- hydroxylated α-cristobalite SiO2(101) (single silanols, 4.9 OH/nm²), band of the O-H stretch of hydrogen-bonded OH bonded to Hf and Si (one mode per cell) at the reacting site before the step O-HfI3* + H2O → O-HfI2(OH)* + HI (earlier: HfI4 binds at O-H and loses I as HI), 1.6 nm² cell: rev-vdW-DF2 (remark: such values missed their lab check in r2SCAN+rVV10) vibrational frequency in the harmonic approximation 3341 cm-1
- bond-breaking step RhCl3* → RhCl2* + Cl* on oxygen-precovered rhodium (111), 9.9 O nm⁻², 1.01 nm² cell: RPBE//rev-vdW-DF2 (remark: the layer rearranges into a higher form than its reference, and a lower one may exist; the search may have missed a lower arrangement of the layer; the clean surface's value is doubtful) change in apparent activation energy relative to the clean surface, both measured from the gas phase 2.79 eV
- Ru(10-10) with 6.5 Cl per nm² on its terrace, etch step *RuO3 + *Cl → RuO3Cl(g) (the Ru is an adatom, and takes Cl from the terrace), 0.92 nm² cell: RPBE//r2SCAN+rVV10 (remark: not checked against measurements; its electronic state is in doubt; r2SCAN+rVV10's magnetism here may be an artefact) surface reaction energy before product desorption -0.31 eV, reaction energy, final state the adsorbed product in its most stable form found -0.52 eV
- initially bare β-Si3N4(10-10), after replacing 4.5 N per nm² by 3 Br each, reaction N(surface) + 3 HBr(g) → 3 Br(surface) + NH3(g), 1.32 nm² cell: HSE06//r2SCAN+rVV10 (remark: not checked against measurements; a rebuilt layer, which a real surface needn't reach) mean ΔE_rxn from zero up to this coverage -3.45 eV, average reaction energy from 3.0 per nm² to this coverage -3.01 eV
- Fe_6 cluster on monolayer WS2, lowest form found, unreacted with the surface: rev-vdW-DF2 (remark: the same calculation in r2SCAN+rVV10 missed its lab check; rests on an intact structure that is metastable against reacting with the surface; a cluster changed between flat and heaped in this method; the flat form isn't level) dissociation energy into adsorbed 4-atom and 2-atom clusters 2.80 eV, dissociation energy into adsorbed 3-atom and 3-atom clusters 3.36 eV
- near-interface oxygen vacancy in a-La2O3/a-SiO2, 1.5 Å into the amorphous La2O3 from interface 2, at a site bonded to 4 La, Fermi level at the VBM of amorphous La2O3, against O2 molecules: r²SCAN (remark: one site in one model; a lower electronic state wasn't relaxed; not converged with the cell's size; not checked against measurements) formation energy for a defect charge of 0 6.26 eV
- a-InZnO (In:Zn = 1:3), Zn atom (bonded to 5 O; to 4 O without the defect; 3.96 Å from the defect) at an O vacancy holding two H (charge +2; as one H on metal and a hydroxyl; the missing O was bonded to 1 In and 3 Zn; nearest metals In at 1.9 Å, Zn at 2.2 Å, Zn at 2.2 Å, Zn at 2.3 Å and In at 3.3 Å): LAK on r2SCAN geometries (remark: such values missed their lab check; a learned potential made the glass) ⁶⁷Zn quadrupole coupling C_Q (eQV_zz/h) -20.6 MHz
- breaking of the Ge-Si bond in a cluster model of SiGe, GeH2(SiH3)-SiH3, on reaction with OH⁻ in the aqueous phase, 4 further explicit waters, etchant at 1 mol/L, direct path with no adduct: ωB97M-V/C-PCM//B3LYP-D4 (remark: this method missed its lab check; ωB97M-V's barriers for Ge and SiGe are far above those from measured etch rates) ΔG‡ at 25 °C (maximum rise in G from the reactants or any prior minimum) 120.6 kJ/mol, log10(k_Eyring/s⁻¹) per bond at 25 °C with 1 mol/L etchant -8.3
- (110) CuCl, reaction Cu* + Cl* + CO(g) → Cu vacancy + CuCl(CO)(g) at a top Cu atom (originally bonded to 3 Cl), 1.60 nm² cell: rev-vdW-DF2//r2SCAN+rVV10 (remark: not checked against measurements; the whole slab distorted, so it may not be the real surface) energy of the overall reaction per atom removed 0.43 eV
- BN (space group F-43m), Zn on B's site, charge +1, spin 1, about C3v symmetry, nucleus: N with 3 B at 1.52 to 1.54 Å and 1 Zn at 1.83 Å, with the most spin, mean of 3 alike: HSE ¹⁴N A-tensor eigenvalue of smallest magnitude -1.56 MHz, ¹⁴N HFC principal value A_ii (second largest in magnitude) -2.98 MHz, largest-magnitude principal value of the ¹⁴N hyperfine tensor 22.6 MHz, core-polarization contribution to the ¹⁴N isotropic hyperfine coupling constant -8.97 MHz
- amorphous In-Ga-Zn-O (In:Ga:Zn = 1:4:1), Zn atom (bonded to 4 O; 3.79 Å from the defect) at an O vacancy holding two H (charge 0; as two H on metals; the missing O was bonded to 1 In, 1 Ga and 2 Zn; nearest metals Zn at 1.9 Å, Zn at 2.0 Å, In at 2.2 Å, Ga at 2.3 Å and Ga at 3.6 Å): r²SCAN (remark: not checked against measurements; a learned potential made the glass; includes a lasting rearrangement of the glass; with the core hole its sign may differ) initial-state Zn 1s core-level binding energy shift relative to the Zn average in the defect-free film -0.15 eV, Zn 1s binding energy shift without final-state effects, relative to the same atom in the absence of the defect -0.08 eV
- gaseous V(NtBu)H3, name: (tert-butylimido)trihydridovanadium: binary-encounter-Bethe (BEB) theory on Hartree-Fock orbitals with an ωB97M-V threshold (remark: not checked against measurements; its ionization threshold is unsure) total electron-impact ionization cross section at 70 eV 16.9 Å², total electron-impact ionization cross section at 100 eV 16.6 Å², total electron-impact ionization cross section at 200 eV 13.3 Å², total electron-impact ionization cross section at 500 eV 7.91 Å², total electron-impact ionization cross section at 1000 eV 4.82 Å²
- the reaction SiCl4* → SiCl3* + Cl* on Si-terminated Mo3Si(110) precovered with 14.8 F per nm², 1.35 nm² cell: optB88-vdW//rev-vdW-DF2 (remark: the same calculation in rev-vdW-DF2 missed its lab check on clean surfaces' barriers; the layer has a lower arrangement that the search missed; the barrier may be too high, as the path starts above the reactants' lowest state; the surface itself rearranges; the layer rearranges into a higher form than its reference, and a lower one may exist; may include a further rebuilding of the surface; no saddle was found on the path; the clean surface's value is doubtful) E_max(covered) − E_max(clean) along the proposed path, each referenced to the gas 1.87 eV
- cassiterite (O2Sn), nickel incorporated on the tin sublattice (NiSn), charge -1, spin 3/2, about D2h symmetry, nucleus: Sn with 6 O at 2.04 to 2.09 Å, 3.15 Å from the atom with the most spin, mean of 2 alike: HSE (remark: the ground state is unsure; the isotropic part lacks core polarization) smallest-magnitude ¹¹⁹Sn A-tensor principal component 52.9 MHz, intermediate-magnitude principal value of the ¹¹⁹Sn hyperfine tensor 54.9 MHz, tin-119 hyperfine tensor eigenvalue with the largest absolute value 56.2 MHz
- the gas-phase dissociative ionization e⁻ + CoH(cod) → Co(cod) + H⁺ + 2 e⁻, cod: 1,5-cyclooctadiene: ωB97M-V//ωB97X-D3(BJ) (remark: not checked against measurements; a ground state's spin is unsure; spin-contaminated) thermodynamic threshold (T = 0 K) 16.26 eV
- baddeleyite-type HfO2, copper–magnesium complex (Cu_i–Mg_Hf), charge +2, spin 1/2, about C1 symmetry, nucleus: O with 3 Hf at 2.03 to 2.19 Å, 2.72 Å from the atom with the most spin: r2SCAN on HSE06 geometries ¹⁷O C_Q -0.81 MHz, ∫(ρ↑ − ρ↓) dV over the atom's Voronoi cell 0.064 electrons
- hydroxylated wurtzite ZnO(10-10), with 3.0 terminal OH, 3.0 bridging OH and 3.0 H2O per nm², Cl atom (in ClMoO2; bonded to Mo) of reacted MoO2Cl2 (split into ClHMoO3 (with OH from the slab, with no bond to the surface) and Cl (on Zn)), coverage 0.75 per nm²: r2SCAN+rVV10 (remark: other products may be lower) d(Cl–Mo) 2.27 Å, height along the surface normal, measured from the adsorbate-free slab's topmost heavy atom 3.1 Å
- SiH3SiH2SiH2 on Si-terminated C54 TiSi2(111) with 5.9 preadsorbed I atoms per nm², 1.36 nm² cell: rev-vdW-DF2 (remark: the surface itself rearranges; an adsorbed state may be short-lived; the layer has a lower arrangement that the search missed) minimum Si(ads)-Si(surf) bond distance 2.39 Å, shortest interfacial Si–Ti bond, adsorbate Si to surface Ti 2.62 Å, shortest interfacial H–Ti bond, adsorbate H to surface Ti 1.81 Å, maximum Si–H bond distance in the adsorbate 1.71 Å, maximum Si-Si bond length within the adsorbate 2.39 Å
- oxygen interstitial near the heterointerface of an amorphous Al2O3 film on amorphous In3GaZn2O8, 6.2 Å into the amorphous In3GaZn2O8 from interface 2, bonded to 1 In + 2 O at charge +2, bonded to 2 In + 1 Zn at charge -2: TASK (remark: one site in one model; one charge is only metastable; the glass itself may hold the carrier; not converged with the cell's size; the same calculation in HSE06 missed its lab check) E(+2/+1) − E_V, with E_V of amorphous In3GaZn2O8 -0.25 eV, E(+2/0) − E_V, with E_V of amorphous In3GaZn2O8 -0.11 eV
- cubic AsGa, sulfur–gallium complex (SAs–GaAs), charge 0, spin 1/2, about C1 symmetry: HSE (remark: sensitive to the k-mesh) total arsenic spin population 0.38 electrons, total gallium spin population 0.62 electrons, total sulfur spin population 0.00 electrons
- zinc-blende InP, tin–phosphorus complex (SnIn–PIn), in its lowest form at each charge: DD-r2SCAN (remark: the pair may not be bound) (3+/2+) charge transition level above the VBM 0.50 eV, ∂(ε(+3/+2) − E_VBM)/∂P 8 meV/GPa, pressure coefficient of the energy separation from the (+3/+2) level up to the CBM 80 meV/GPa
- HfO2 (amorphous) contacted on both sides by TiN(001), Ti atom (bonded to 6 N at 2.08 to 2.22 Å; bonded to the added N; in the electrode's outer plane) at interstitial N (2.2 Å into the amorphous HfO2 from the electrode's outer plane) in a stack: r²SCAN (remark: one small model of the interface; the stack has a lower, rebuilt form; includes a wider rearrangement of the stack) Bader partial charge q of titanium (ground state) 1.93 e
- AlN(10-10) (clean surface), C atom (bonded to 3 H and N; one of 6 alike) of adsorbed HfCp(NMe2)3 (with a ligand detached from its metal), coverage 0.59 per nm²: HSE06 ΔSCF on r2SCAN+rVV10 geometries (remark: not checked against measurements; partly dissociated, with a bond stretched by over 18%; at best metastable, as a reacted form is lower) ΔE_B(C 1s) relative to C bound to one N and 3 H in gaseous (C5H5)Hf[N(CH3)2]3 0.03 eV
- Ta substituted at the Zr position in non-crystalline Ni50Zr50, mean over sites: PBEsol on r2SCAN geometries (remark: not checked against measurements; a learned potential made the glass; only 1 site gave a value; sites were chosen for an easy hop of the host's atom) energy gained on bringing a Zr vacancy from far away to a neighbouring site -0.11 eV, activation barrier for a jump into an adjacent vacant Zr site 0.65 eV